Simulation summary

formula; system; functional; remark; result
α-cristobalite SiO2(101) with 2.4 OSiMe3 and 2.4 OH per nm²; "C atom (in a molecule with no bond to the surface; bonded to 3 H and C) of intact adsorbed butanal, coverage 0.61 per nm²"; r²SCAN ΔSCF on r²SCAN+rVV10 geometries; "its lab check passed, but had no case like this; one of several forms of this termination; at best metastable, as a reacted form is lower"; EB(C 1s) (adsorbate-free surface E_vac = 0, calibrated to one experimental line) 290.13 eV
amine-functionalized monoclinic HfO2(001) bearing 3.8 bridging NH2 and 3.8 bridging OH groups per square nanometer; "C atom (bonded to O and 2 C; one of 2 alike) of intact adsorbed acetylacetone (enol), adsorbed at a surface density of 0.95 × 10¹⁴ per cm²"; HSE06 ΔSCF on r²SCAN+rVV10 geometries; "its lab check passed, but had no case like this; the surface is metastable, as it has a lower form; at best metastable, as a reacted form is lower; less sure, as electrons probably drifted into a level that the hole pulls down"; EB(C 1s) (adsorbate-free surface E_vac = 0, calibrated to one experimental line) 292.51 eV
hydroxylated monoclinic ZrO2(001), with 7.5 bridging OH per nm²; "C atom (in C6H16HfN2; bonded to 3 H and C; C-C 1.53 Å) of the adsorbed product of the step O-H* + O-Hf(NEtMe)3* → (O)2Hf(NEtMe)2* + HNEtMe (earlier: Hf(NEtMe)4 binds at O-H and loses NEtMe as HNEtMe), coverage 0.93 per nm²"; HSE06 ΔSCF on r²SCAN+rVV10 geometries; "its lab check passed, but had no case like this; the product may have lower forms"; EB(C 1s) (adsorbate-free surface E_vac = 0, calibrated to one experimental line) 289.44 eV
bare (0001)-oriented ruthenium surface; "C atom (bonded to 3 H and C; C-C 1.50 Å; one of 2 alike) of intact adsorbed (3-aminopropyl)triethoxysilane, adsorbed at a surface density of 0.63 × 10¹⁴ per cm²"; PBEsol ΔSCF on r²SCAN+rVV10 geometries; its lab check passed, but had no case like this; C 1s binding energy (referenced to the Fermi level, calibrated to one measured line) 284.95 eV
(001)-oriented anatase TiO2 after surface hydroxylation (4.7 × 10¹⁴ terminal OH groups/cm²); "C atom (in C2H5O; bonded to 2 H, O and C) of the adsorbed product of the step OH* + EtOH → OEt* + H2O, adsorbed at a surface density of 0.78 × 10¹⁴ per cm²"; PBEsol ΔSCF on r²SCAN+rVV10 geometries; "the real surface's full reconstruction is left out; the product may have lower forms"; EB(C 1s) (adsorbate-free surface E_vac = 0, calibrated to one experimental line) 291.66 eV
dimerized Si(100) (2×1) with a monolayer of F, one on each dimer atom; "C atom (in C9H17N2Zr; bonded to 3 H and N; one of 4 alike) of reacted ZrCp(NMe2)3 (split into C9H17FN2Zr (with F from the slab, on F) and C2H6N (on Si)), adsorbed at a surface density of 0.85 × 10¹⁴ per cm²"; r²SCAN ΔSCF on r²SCAN+rVV10 geometries; "its lab check passed, but had no case like this; other products may be lower"; EB(C 1s) (adsorbate-free surface E_vac = 0, calibrated to one experimental line) 291.20 eV
0.25 ML O(fcc)/Pt(111)-(2×2); "C atom (in C2H3O; bonded to 3 H and C) of reacted acetic acid (split into C2H3O (on O and Pt) and OH (on Pt)), adsorbed at a surface density of 0.94 × 10¹⁴ per cm²"; RPBE ΔSCF on r²SCAN+rVV10 geometries; other products may be lower; C 1s binding energy (referenced to the Fermi level, calibrated to one measured line) 284.46 eV
bare β-Si3N4(0001); "C atom (in C3H7O; bonded to 3 H and C; C-C 1.51 Å) of reacted iPrOH (split into C3H7O (on Si) and H (on N)), coverage 0.67 per nm²"; PBEsol ΔSCF on r²SCAN+rVV10 geometries; "its lab check passed, but had no case like this; the surface is metastable, as it has a lower form; other products may be lower"; EB(C 1s) (adsorbate-free surface E_vac = 0, calibrated to one experimental line) 289.49 eV
bare θ-TaN(0001), ending in Ta; "C atom (in C4H12NSi; bonded to 3 H and N; C-N 1.47 Å) of reacted SiMe2(NMe2)2 (split into C4H12NSi (on Ta) and C2H6N (on Ta)), adsorbed at a surface density of 1.12 × 10¹⁴ per cm²"; RPBE ΔSCF on r²SCAN+rVV10 geometries; "its lab check passed, but had no case like this; the surface is metastable, as it has a lower form; other products may be lower"; C 1s binding energy (referenced to the Fermi level, calibrated to one measured line) 285.55 eV
bare (110)-oriented tantalum surface; "C atom (in CO; bonded to O, and to 3 Ta of the surface) of reacted CO2 (split into CO (on Ta) and O (on Ta)), adsorbed at a surface density of 0.81 × 10¹⁴ per cm²"; PBEsol ΔSCF on r²SCAN+rVV10 geometries; other products may be lower; C 1s binding energy (referenced to the Fermi level, calibrated to one measured line) 284.15 eV
bare (100)-oriented copper surface; "C atom (in CH3; bonded to 3 H, and to 2 Cu of the surface; one of 2 alike) of reacted InMe3 (split into CH3In (on Cu) and 2 × CH3 (on Cu)), adsorbed at a surface density of 0.99 × 10¹⁴ per cm²"; PBEsol ΔSCF on r²SCAN+rVV10 geometries; "its lab check passed, but had no case like this; other products may be lower"; C 1s binding energy (referenced to the Fermi level, calibrated to one measured line) 283.59 eV